TaN [P-62m], Zn hopping between interstitial positions; r2SCAN; Bader charge on Zn in the most stable configuration -0.60 e; magnetic moment of the zinc atom in the minimum-energy configuration 0 μ_B; defect relaxation volume in the ground state 17.4 Å³; minimum Zn-N distance in the ground state 1.96 Å; minimum Zn-Ta distance in the ground state 2.32 Å
bare, unpassivated NiSi(010) (space group No. 62, Pnma setting, b shortest), Zn atom (bonded to 2 C, and to 2 Ni and Si of the surface) of intact adsorbed ZnEt2, adsorbate coverage of 0.44 per nm²; r²SCAN on r²SCAN+rVV10 geometries (remark: the thin slab distorts; the surface is metastable, as it has a lower form; at best metastable, as a reacted form is lower); Zn Bader charge (ground state) 0.63 e; Bader charge on core-ionised Zn, counting the hole's positive charge 1.03 e; adsorbate Bader electron gain in the core-hole state (overstates charge transfer) 0.66
WC [P-6m2], Zn diffusion by exchange with a vacancy, replacing carbon, with a carbon-site vacancy as its partner; r2SCAN; net Bader charge of the Zn atom in the transition state -0.45 e; Zn magnetic moment at the saddle point 0 μ_B; defect relaxation volume in the saddle-point configuration 11.0 Å³; shortest Zn–W separation in the transition-state geometry 2.30 Å; shortest Zn–C separation in the transition-state geometry 2.86 Å
zinc-blende GaAs [F-43m], B on Ga's site next to Zn on Ga's site, charge -1, atom: Zn with 4 As at 2.44 to 2.47 Å, part of the defect; r2SCAN; net Bader charge on Zn in the ground state 0.55 e
hydroxyl-covered wurtzite-type ZnO(0001) bearing 5.6 bridge-bonded OH groups per square nanometer, surface Zn atom (bonded to 4 O; 1.3 Å below the adsorbate-free surface's top heavy atom) beside intact adsorbed SiH4, adsorbate coverage of 0.92 per nm²; r²SCAN on r²SCAN+rVV10 geometries (remark: the slab has an unscreened polarization field; at best metastable, as a reacted form is lower; a bond of the surface opens); Zn Bader charge (ground state) 1.29 e; Bader charge on core-ionised Zn, counting the hole's positive charge 1.88 e